Simulation summary

Calculations on the (001) surface of YAu4 in C2/m (9.4 Å film) with HSE06 yield a work function Φ of 4.69 eV.

With LDA, we obtain for Sb substituting for Se (site 7 of 7) in ordered Cd0.5Zn0.5Se0.875Te0.125 in P3m1, no. 156 (14.3% Sb) (remark: doubtful) a total spin magnetic moment of the cell of 0.080 μB and a highest spin magnetic moment among all atomic sites of 0.027 μB.

Calculations on Ti2Mo3S10 in Cm with rev-vdW-DF2 (remark: doubtful: it includes the strain energy of another functional's geometry) yield an E_form of -1.20 eV atom⁻¹.

Calculations on the potassium barium molybdenum telluride KBaMo6Te6 in P-6, no. 174 with r2SCAN+SOC yield an E_form of -0.66 eV atom⁻¹.

Calculations on Te substituting for Si in orthorhombic SiS2 in Ibam, no. 72 (1 in 16) with HSE06+D3 yield a calculated largest eigenvalue gap in the neighborhood of the Fermi level of 3.247 eV and a calculated gap between the highest occupied and lowest unoccupied levels of 3.247 eV.

With HSE06, we obtain for a neutral Mo self-interstitial in molybdenum arsenide MoAs in P3m1, no. 156 (36-atom cell, As-rich) (remark: doubtful: it includes the strain energy of another functional's geometry) a ΔE_f of 6.53 eV.

With HISS, we obtain for a (110) surface slab of Nb-Rh-Al compound NbRh2Al (about 8 Å thick, with Cd for the outermost Al) a calculated energy gap of 0.00 eV.

Calculations on NaKTeBr6 in P312, no. 149 with HSE06 yield an effective mass of electrons of 1.37 m_e.

Calculations on a neutral Ca self-interstitial in calcium iron nitride Ca3FeN3 in P6_3/m, no. 176 (28-atom cell) with HSE06 yield a mean density of states in a window of roughly ±0.4 eV centred on E_F of 0.111 states/eV per atom, a total spin magnetic moment of the cell of 0.000 μB and a highest spin magnetic moment among all atomic sites of 3.192 μB.

Calculations on the Sr-Zn-In-Al compound Sr2Zn3InAl4 in P-4m2, no. 115 with PBEsol yield a mean density of states in a window of roughly ±0.4 eV centred on E_F of 0.323 states/eV per atom.

With MACE-MPA-0 (machine-learned potential), we obtain for the (001) face of hafnium nickel telluride HfNi2Te3 in C2/m, no. 12 (7.1 Å film) a γ_surf of 0.37 J/m².

With PET-OMat-S (machine-learned potential), we obtain for a neutral Cr-on-Ir antisite (site 1 of 2) in Ti-Cr-Ir compound TiCrIr6 in P-6m2, no. 187 (24-atom cell, from the pure elements) a ΔE_f of 0.55 eV.